{"formula": "InAlAsSb", "sg": "R3m, rhombohedral", "case": "Sn on the In site (Sn_In), 1 in 7", "xc": "DFT (PBE)", "a [Å]": 4.412, "lattice constant c [Å]": 21.46, "⟨d_NN⟩ (dopant site, 4-fold coordination) [Å]": 2.791, "relative change in volume per atom [%]": 0.992}
{"formula": "silicon dioxide", "sg": "C2, monoclinic", "case": "neutral Si vacancy defect (Vac_Si) (site 1 of 3), 24-atom cell", "xc": "rSCAN", "total spin moment per cell [μ_B]": 2, "max. atomic spin moment m_s [μ_B]": 0.705}
{"formula": "hafnon (hafnium orthosilicate)", "case": "Zr on the Hf site (Zr_Hf), 1 in 6", "xc": "DFT (LDA)", "remark": "doubtful", "energy of substitution [eV]": 0.06}
{"formula": "Hg2Zn2S3Se", "sg": "P3m1, trigonal", "case": "(11-20) slab, 10.2 Å film", "xc": "DFT (PBE)", "γ_surf [J m⁻²]": 0.17}
{"formula": "zinc metasilicate", "sg": "C2/m, monoclinic", "case": "neutral H at an interstitial site (H_i), 30-atom cell", "xc": "r2SCAN+rVV10", "calculated widest DOS gap near the Fermi level E_F [eV]": 3.105, "calculated highest occupied to lowest unoccupied eigenvalue gap [eV]": 0.000}
{"formula": "rock-salt ScP", "sg": "Fm-3m", "case": "(001) surface, 5.3 Å film", "xc": "PET-MAD-S 1.6 (machine-learned potential)", "γ_surf [J m⁻²]": 0.86}
{"formula": "WNi", "sg": "P4/mmm, tetragonal", "xc": "rev-vdW-DF2", "density of states within about 0.4 eV of the Fermi energy [states/eV per atom]": 0.877}
{"formula": "SnPtS2Te2", "sg": "Cm, monoclinic", "case": "Br on the Te site (Br_Te) (site 3 of 3), 1 in 8", "xc": "DFT (PBEsol)", "a [Å]": 13.04, "b [Å]": 7.637, "lattice constant c [Å]": 7.736, "⟨d_NN⟩ (dopant site, 3-fold coordination) [Å]": 2.851, "relative change in volume per atom [%]": -0.546}
{"formula": "TiMoS2Te2", "sg": "P3m1, trigonal", "case": "neutral Mo-on-Te antisite (Mo_Te) (next to 3 Mo), 24-atom cell", "xc": "rev-vdW-DF2", "mean radial shift ⟨Δr⟩ of the defect's first neighbours (negative if inward) [Å]": -0.156, "maximum host-atom displacement [Å]": 0.162}
{"formula": "TiMoAl6", "sg": "C2/m, monoclinic", "case": "neutral Al vacancy defect (Vac_Al) (next to 8 Al, 2 Mo and 2 Ti), 24-atom cell", "xc": "DFT (r2SCAN)", "mean radial shift ⟨Δr⟩ of the defect's first neighbours (negative if inward) [Å]": -0.019, "maximum host-atom displacement [Å]": 0.097}
{"formula": "Ga2Al2N2AsP", "sg": "P2, monoclinic", "xc": "DFT (LDA)", "mean atomic volume [Å³/atom]": 15.2}
{"formula": "KYF2I2", "sg": "R3m", "case": "sheet, 3 layers", "xc": "PBE+D3(BJ)", "energy of cleavage [J m⁻²]": 0.80}